Task: estimate the r2SCAN+rVV10 result for the W(CO)6/β-Si3N4(0001) adsorption system, bare surface (associative (non-dissociative) adsorption at 0.67 nm⁻²) (remark: the surface is metastable, as it has a lower form).
Answer: shortest adsorbate–surface O–Si distance 1.63 angstrom, shortest adsorbate–surface C–N distance 1.40 angstrom, largest C-O bond length change upon adsorption 0.245 angstrom and largest W-C bond length change upon adsorption 0.069 angstrom

Q: What does DD-RSH-CAM give for Se on O's site in cubic SrTiO3 in Pm-3m?
A: The minimum Se–O interatomic distance in charge state +4 is 1.77 angstrom, the distance of the Se atom from the lattice site, charge +4 is 1.14 angstrom, the minimum Se–O interatomic distance in charge state +2 is 1.82 angstrom, the distance of the Se atom from the lattice site, charge +2 is 0.12 angstrom, the minimum Se–Ti interatomic distance in charge state 0 is 2.32 angstrom and the distance of the Se atom from the lattice site, charge 0 is 0.22 angstrom.

Task: estimate the transition-state theory on rev-vdW-DF2//r2SCAN+rVV10 result for the etch step *TaOF + *F → TaOF2(g) (the Ta is an adatom, and takes F from the terrace) on Ta(110) with a terrace F coverage of 0.8 nm⁻² (surface unit cell of 1.23 nm²) (remark: not checked against measurements; a higher saddle may lie on the way; its electronic state is in doubt; the products lie above the transition state).
Answer: log10 k for crossing the barrier at 25 °C (k in s⁻¹) 1.5, log10 k for crossing the barrier at 250 °C (k in s⁻¹) 6.4 and log10 k for crossing the barrier at 600 °C (k in s⁻¹) 8.9

Q: What does rev-vdW-DF2 give for SiH4(ad) → SiH3(ad) + H(ad) on RuSi(110) (CsCl prototype, Ru/Si-terminated) with TMM precoverage 2.1 nm⁻² (0.97 nm² cell, tmm: trimethylenemethane) (remark: this method missed its lab check on clean surfaces' barriers; the clean surface's value is doubtful)?
A: The ΔE_TS relative to the clean surface (gas-phase reference for both) is -0.09 eV.